Computed values

CaNi4Zn (F-43m) was studied in r2SCAN meta-GGA, where its average net Bader charge per Ca atom equals 1.27 e, its average net Bader charge per Ni atom equals -0.36 e and its average net Bader charge per Zn atom equals 0.17 e. Within r2SCAN+rVV10, Sn5Po6 (C2/m) is found to have an average net Bader charge per Sn atom of 0.50 e and an average net Bader charge per Po atom of -0.41 e. Within r2SCAN meta-GGA, NiRh4Ga5 (P4/mmm) is found to have an average net Bader charge per Ni atom of -0.31 e, an average net Bader charge per Rh atom of -0.67 e and an average net Bader charge per Ga atom of 0.60 e. Within r2SCAN meta-GGA, GdCd4O(BO3)3 (Cm) is found to have an average net Bader charge per Gd atom of 2.20 e, an average net Bader charge per Cd atom of 1.37 e, an average net Bader charge per B atom of 2.40 e and an average net Bader charge per O atom of -1.49 e.